Within DFT (PBEsol), Cd3SeTe2 in I-4m2, #119 (ε = -3.6% along [100], all other strain components zero) is found to have a mean NN distance of 2.699 Å, a min. Cd–1NN distance of 2.631 Å and a distance from cadmium to the furthest atom in its first coordination sphere of 2.767 Å.